First-principles data

We ran r²SCAN+rVV10 on a surface O atom (bonded to Ga, and to Hf of the adsorbate; 0.8 Å above the adsorbate-free surface's top heavy atom) beside the adsorbed product of the step HfCl4 → HfCl3* + Cl* on beta-Ga2O3 (010) (clean surface) (at a coverage of 0.73/nm²) (remark: the surface is metastable, as it has a lower form; the product may have lower forms) and found that its bond length O-Ga is 1.79 Å and its bond length O-Hf (to the adsorbate) is 1.87 Å.
We ran r²SCAN+rVV10 on a surface O atom (bonded to Ga, and to Si of the adsorbate; 0.2 Å below the adsorbate-free surface's top heavy atom) beside reacted SiCl4 (split into Cl3Si (on O and Zn) and Cl (on Ga)) on pristine surface of amorphous InGaZnO4 (at a coverage of 0.86/nm²) (remark: one small patch, and a learned potential made the glass; other products may be lower) and found that its bond length O-Ga is 1.81 Å and its bond length O-Si (to the adsorbate) is 1.58 Å.
When O on As's site in CuAu-I ordered InGaAs2 [P-4m2] (In and Ga in alternate (001) planes (the real alloy is mostly random), charge +1, Cs symmetry) is calculated with PBEsol at r²SCAN's lattice, the bond length O-Ga (at the defect, 64-site cell, one k-point) is 1.938 Å.
When a surface O atom (bonded to Ga, and to Mo of the adsorbate; 0.1 Å below the adsorbate-free surface's top heavy atom) beside the adsorbed product of the step O-H* + MoO2Cl2 → O-MoO2Cl* + HCl on GaAs(110) with one OH on each surface Ga atom and one H on each surface As atom (at a coverage of 0.74/nm²) is calculated with r²SCAN+rVV10 (remark: the surface is metastable, as it has a lower form; the product may have lower forms), the bond length O-Ga is 1.88 Å and the bond length O-Mo (to the adsorbate) is 1.80 Å.